Simulation summary

Within AM05, VNbO₄ [#119] is found to have a theoretical bandgap of 0.00 eV. Within GGA-PBEsol, the (100) surface of SrAgNiAs₂ [#119] (film thickness 8.5 Å) is found to have a theoretical bandgap of 0.00 eV.